DFT results

ordered Mg₀.₅Cd₀.₅S in #123, at 6 GPa
functional: r2SCAN0
theoretical band gap: 2.2 eV

SmRhP in I41md
functional: HSE12s
theoretical band gap: 0.0 eV

UWN₄ in #123
functional: SG4
density of states within about 0.2 eV of the Fermi level: 0.371 states/eV per atom

NbSn₂SSe₅ in #156, at 1.5 GPa
functional: r2SCAN+D3(BJ)
change in volume: -4.033 %

Fe₃Pd₃Pt₂Ni₂ in #6
functional: EAM (force field)
bulk modulus: 170 GPa

CFC-12 in #43
functional: SevenNet-l3i5+D3(BJ) (machine-learned potential)
remark: doubtful: it relaxed to a cell whose proportions differ from the given one's by over 8%
volume: 21 Å³ per atom

BaSr4Ca4 in I4/mmm
functional: HSE12s
volume: 53 Å³ per atom

V₃Pt₄ in #139
functional: PBEsol
volume: 14 Å³ per atom

TaWCo₆ in #107
functional: LDA
remark: doubtful: it includes the strain energy of another functional's geometry
formation energy: -0.2 eV per atom

magnesium orthogermanate in #122
functional: PBEsol
density: 3.638 g/cm³
mean distance to the nearest neighbour: 1.825 Å
lattice constant a: 7.106 Å
lattice constant c: 6.697 Å
experiment: Mg2GeO4 (olivine, Pnma): density 4.029 g/cm³ (single crystal, 298 K)

Hg₂GeSiP₄ in #82
functional: r²SCAN
formation energy: -0.1 eV per atom

Co₂Al₃ in #164, -2% biaxial strain in the (11-20) plane
functional: MACE-MPA-0 (machine-learned potential)
energy relative to the unstrained cell: 10.12 meV/atom
mean in-plane stress, positive in tension: -6.155 GPa

Zr₄Pt₂NiPd in #1, P1 order with 56% unlike pairs
functional: PET-OMat-S (machine-learned potential)
energy relative to the Pm order: -1.726 meV/atom

Cu3Ga in Fm-3m
functional: HISS
density of states within about 0.2 eV of the Fermi level: 0.206 states/eV per atom
mean Fermi velocity: 15.30 10⁵ m/s

SnPb₅SeTe₅ in #8
functional: r²SCAN
volume: 34 Å³ per atom

Ca2Ir4InGe3 in P-4m2
functional: r²SCAN
formation energy: -0.6 eV per atom